crystal & symmetry & system & method & result \\
\hline
hexagonal palladium monotelluride & - & Mg dopant on a Pd site (Mg$_{\mathrm{Pd}}$), 1 out of 16 & optB88-vdW & D(E) averaged from about 0.4 eV below to about 0.4 eV above E$_{F}$ 0.524 states/eV per atom \\
Y$_{4}$GeBi$_{2}$Te & P2/m & neutral Bi-on-Te antisite (Bi$_{\mathrm{Te}}$), 32 atoms/cell & DFT (PBEsol) & D(E) averaged from about 0.4 eV below to about 0.4 eV above E$_{F}$ 0.250 states/eV per atom \\
Cu$_{3}$AsS$_{4}$ & P$\bar{4}$3m & - & BEEF-vdW & D(E) averaged from about 0.4 eV below to about 0.4 eV above E$_{F}$ 0.401 states/eV per atom \\
Sr2CaPt6PdB2 & C2/m & Al substituting for Pt, 1 in 18 & DFT (PBEsol) & D(E) averaged from about 0.4 eV below to about 0.4 eV above E$_{F}$ 0.309 states/eV per atom \\
Ti2MnPt2CuAl2 & P-4m2 & neutral Pt vacancy (site 2 of 2), 32-atom cell & rev-vdW-DF2 & D(E) averaged from about 0.4 eV below to about 0.4 eV above E$_{F}$ 0.478 states/eV per atom \\
ordered YSe$_{0.75}$S$_{0.25}$ & Pm$\bar{3}$m & - & DFT (PBEsol) & D(E) averaged from about 0.4 eV below to about 0.4 eV above E$_{F}$ 0.485 states/eV per atom \\
MgZr$_{12}$Al$_{3}$ & P4/mmm & Ge dopant on an Al site (Ge$_{\mathrm{Al}}$) (site 1 of 2), 1 out of 6 & hybrid DFT (HSE06) & D(E) averaged from about 0.4 eV below to about 0.4 eV above E$_{F}$ 0.712 states/eV per atom \\
VSnS2Se2 & P-3m1 & Sb substituting for Sn, 1 in 4 & DFT (r2SCAN) & D(E) averaged from about 0.4 eV below to about 0.4 eV above E$_{F}$ 0.398 states/eV per atom; spin polarisation of the electronic states near the Fermi level 66.07 %; total spin moment m$_{s}$ of the cell 4.427 μB; max. atomic spin moment m$_{s}$ 1.411 μB \\